Task: estimate the r2SCAN on r2SCAN+rVV10 geometries result for the reaction Si-Si + HCl → Si-Cl + H-Si of one molecule with one Si-Si bond in hydrogenated amorphous silicon carbide (SiC:H) with 42% H (modelled as Si40C44H60) (lowest found in a search over such bonds) (remark: the same calculation in r2SCAN+rVV10 missed its lab check on reaction energies; the glass is a bond-switching model).
Answer: ΔE_rxn (vs. free molecule + empty glass, negative = favourable) -0.68 eV

Q: What does r2SCAN+rVV10 give for the reaction CH3* + H* → CH2* + H2(g) (elimination from an adsorbed fragment; the group's H leaves with the other site's H, and its C atom bonds to that site) at two neighbouring atoms of a step's edge (Si-CH3 and Si-H) on 4H-polytype SiC, (000-1) surface with bilayer steps, remaining dangling bonds terminated by H (lateral cell area of 2.62 nm²) (remark: not checked against measurements)?
A: The reaction energy to the separated products is 2.76 eV, the reaction energy, final state = products on the surface before desorption is 2.71 eV and the energy of desorption of the gaseous product is 0.05 eV.